Calculated properties

| formula | space group | system | method | remark | result |
|---|---|---|---|---|---|
| gaseous Mo(CO)4(PMe3) | - | name: tetracarbonyl(trimethylphosphine)molybdenum | ωB97M-V without VV10//ωB97X-D3(BJ) | not checked against measurements | isotropic static electronic polarizability 25.8 Å³ |
| wurtzite InN | P63mc | As on N's site | HSE06 | an unsure finite-size correction; not converged with the cell's size; this method missed its lab check | (0/+1) donor level above the valence band 0.21 eV; (0/+1) donor level below the conduction band 0.47 eV |
| reaction [Ru(H2O)6]²⁺ + SO4²⁻ ⇌ [Ru(SO4)(H2O)5] + H2O in aqueous solution | - | ligand, in any protonation state: sulfate | r²SCAN-D4/SMD//B3LYP-D4 with no outer waters | the same calculation in ωB97M-V/SMD missed its lab check; the method's mean absolute error on like measurements is 8.8 log units; a structure keeps a stray imaginary mode | log10 of the stability constant at 25 °C 13.5 |
| the reaction 3 [MoF5]2(g) → Mo(s) + 5 MoF6(g) | - | - | ωB97M(2) with measured sublimation enthalpies | the same calculation in ωB97M-V missed its lab check | reaction enthalpy at 298 K 2.49 eV |
| cleavage of the In–P bond by HBr in water for the InCl2(H2O)-PH2 cluster model of InP | - | 3 additional explicit water molecules, 1 M preassociated etchant, incoming ligand binds to the metal first | PBE0-D3(BJ)/SMD//B3LYP-D4 | this method missed its lab check; the metal has fewer neighbors than in many solids, so may react far more easily than its film; the metal may hold too few waters; ωB97M-V's barriers on metals are below measured ones | Gibbs energy of activation at 25 °C taken as the largest increase from the reactants or any preceding minimum 41.0 kJ/mol; decadic logarithm of the Eyring–Polanyi rate per bond in s⁻¹ at 25 °C with the pre-formed etchant complex at 1 mol dm⁻³ 5.6 |
| (10-10) face of AlN with one F adsorbed on each topmost Al site and one H on each topmost N site | - | etch step *AlF + *NH + HF(g) + H2O(g) → *AlF-F + *NH-H + H2O(g) (HF splitting its H-F bond over AlF and NH, with H2O as the proton's relay), cell area 0.93 nm² | transition-state theory on rev-vdW-DF2//r²SCAN+rVV10 | not checked against measurements; the products lie above the transition state | log10 of the rate constant in s⁻¹ for passage from the adsorbed state through the TS at 25 °C -12.4; log10 of the rate constant in s⁻¹ for passage from the adsorbed state through the TS at 250 °C -2.3; log10 of the rate constant in s⁻¹ for passage from the adsorbed state through the TS at 600 °C 3.0 |
| solution-phase process Si(OH)3(N(CH3)2) + H2O → CH3(NHCH3) + Si(OH)4 (solvent: water) | - | pure water as a continuum only, non-dissociated solutes at 1 mol/L | ωB97M-V/SMD//B3LYP-D4 | checked against only a few measurements | free energy of reaction ΔGr (T = 25 °C) -62.7 kJ/mol; ΔE_elec of reaction -49.9 kJ/mol |
| gas-phase electron-impact dissociative ionization GeOF + e⁻ → O⁺ + GeF + 2e⁻ | - | - | ωB97M-V//ωB97X-D3(BJ) | not checked against measurements | thermodynamic energy threshold E_thr at 0 K 17.73 eV |
| CHCHCCHCHC(ads) on Ni(111) | - | - | rev-vdW-DF2 | - | shortest C-Ni distance (adsorbate C, surface Ni) 1.81 Å; longest C–C bond in the adsorbed species 1.45 Å |
| Si(111) covered by 1 ML H (one per top Si atom) | - | etch step Cl2(g) → Cl (on a further Si) + Cl (on its neighbour Si), with the surface's Si-Si and Si-Si and Si-H parted (the first reaction of Cl2 near the Si-Si back bond of (*Si)3SiH), 1.15 nm² supercell | HSE06-D3(BJ)//r²SCAN+rVV10 | not checked against measurements | E_ads before reaction (negative = bound) -0.24 eV; reaction energy from the separated reactants to the product -1.01 eV |
| amorphous In-Ga-Zn oxide (In:Ga:Zn = 3:1:2) | - | nearest metal to an H on metal at an O vacancy holding one H (charge -1; with two electrons trapped on metals) | LAK ΔSCF on r²SCAN geometries | not checked against measurements; a learned potential made the glass; without the cell's charged background, about 0.2 eV higher per unit of positive charge; some sites may ionize in a larger cell; most sites are probably less stable than at charge +1 | mean Zn 2p core-level binding-energy shift over 4 Zn sites (relative to the Zn mean in the defect-free film) 0.26 eV; Zn 2p binding energy minus its mean value in the defect-free film (minimum over 4 Zn sites) 0.12 eV; Zn 2p chemical shift with respect to the average Zn 2p binding energy in the defect-free film, highest of 4 sites where that atom is zinc 0.49 eV |
| 3C-silicon carbide | F-43m, cubic | beryllium incorporated on the silicon sublattice | HSE06 | a further charge may be stable | highest stable charge state 0.00 e; lowest stable defect charge state -2 e |
| Cl_O in amorphous In-Ga-Zn-O (In:Ga:Zn = 1:2:1) | - | - | DD-PBE0 | a learned potential made the glass; not checked against measurements; the sites that gave a value needn't be typical | standard deviation σ of the site-resolved reaction energies for filling oxygen vacancies of charge 0 from ½Cl2 to give defects of charge +1 with the Fermi level at the bottom of the conduction band 0.61 eV; standard deviation σ of the site-resolved reaction energies for filling oxygen vacancies of charge +2 from ½Cl2 to give defects of charge +1 with the Fermi level at the bottom of the conduction band 0.52 eV |
| Al at the Ru(0001)/bcc Ta(110) coincidence interface | - | one solute per 0.76 nm² of interface, lattice-matched at 6:5 surface cells with a 19.5° twist, mismatch strain of 0.2% and -1.8% taken up by Ta | RPBE | the same calculation in r2SCAN missed its lab check; an idealized interface, with no sites tried inside the Ta; the conductor would break within itself first | Rice-Wang change in cleavage work per impurity atom (negative when embrittling), impurity left on the Ru side of the cleaved interface -0.65 eV |
| reaction Ta(CH3O)N* → TaN* + CH3O* on N-terminated ε-TaN(10-11) | - | - | optB88-vdW//rev-vdW-DF2 | the same calculation in rev-vdW-DF2 missed its lab check | intrinsic activation energy of the surface step, from the adsorbed reactant 1.24 eV |
| isolated slab with 6 metal-atom layers built from bulk P21/c HfO2 in the (001) orientation | - | H2O uptake: 4 per 26 Å² per face | PBEsol on r²SCAN+rVV10 geometries | not checked against measurements; some molecules are loosely bound and turn easily; sensitive to the arrangement of H | absolute value of the vacuum-level discontinuity across the film 0.01 eV |
| gas-phase electron-impact dissociative ionization HfCl3(NSi2H6) + e⁻ → Cl⁺ + HfCl2(NSi2H6) + 2e⁻ | - | - | PBE0-D3(BJ)//ωB97X-D3(BJ) | not checked against measurements | thermodynamic energy threshold E_thr at 0 K 18.21 eV |
| gas-phase dissociative electron attachment e⁻ + AuMe(PH3) → AuMe⁻ + PH3 | - | - | ωB97M-V//ωB97X-D3(BJ) | not checked against measurements | thermodynamic energy threshold E_thr at 0 K 0.88 eV |
| Ge–N bond cleavage in Ge(OH)3-NH2 (a cluster model of an oxidized germanium nitride surface) by OH⁻ in aqueous solution | - | 3 added explicit waters, c(etchant) = 1 mol/L, along the associative path | r²SCAN-D4/SMD//B3LYP-D4 | this method missed its lab check | Gibbs energy of activation at 25 °C taken as the largest increase from the reactants or any preceding minimum 27.6 kJ/mol; log10 of the Eyring rate constant per bond (s⁻¹) at 25 °C and 1 M etchant 8.0 |
| Σ53 (720)[001] symmetric tilt grain boundary in fcc Rh | - | - | r²SCAN | not checked against measurements | interfacial work of separation 3.91 J/m^2 |
| amorphous In-Ga-Zn-O (In:Ga:Zn = 4:2:3) | - | In atom (bonded to 4 O and 1 H; to 5 O without the defect; 2.08 Å from the defect) at an O vacancy holding one H (charge +1; as H on metal; the missing O was bonded to 3 In; nearest metals In at 2.1 Å, In at 2.2 Å, In at 2.4 Å, In at 3.1 Å and In at 3.2 Å) | LAK on r²SCAN geometries | such values missed their lab check, which had only other elements; a learned potential made the glass | quadrupole coupling constant C_Q of ¹¹⁵In 220 MHz |
| H2S on Cl- and NH-terminated β-Si3N4(0001) (6.0 and 6.0 per nm², respectively) | - | adsorbed without dissociation, 0.67/nm² | r²SCAN+rVV10 | - | min. nonbonded d(H···Cl), H in adsorbate, Cl in surface 2.85 Å; maximum change in S–H bond length upon adsorption 0.001 Å |
| tin-doped tetragonal-phase Hf0.5Zr0.5O2 (P42/nmc), doping level 6.25% of cation sites | - | cell and ions relaxed to zero stress, single Hf15Zr15Sn2O64 SQS cell | r²SCAN+rVV10 | - | ECN(Sn) 5.4; mean bond length at Sn sites 2.056 Å; ECN(Hf) 6.3; mean bond length at Hf sites 2.128 Å; ECN(Zr) 6.7; mean bond length at Zr sites 2.156 Å |
| bare bixbyite Sc2O3(111) | - | reaction Sc* + 3 Hacac(g) → Sc vacancy holding 3 H + Sc(acac)3(g) at a top Sc atom (originally bonded to 5 O), 1.67 nm² cell | rev-vdW-DF2//r²SCAN+rVV10 | r2SCAN+rVV10 missed its lab check on which materials etch; the last uptake includes an O atom's return to its site | overall reaction energy per atom removed -1.27 eV |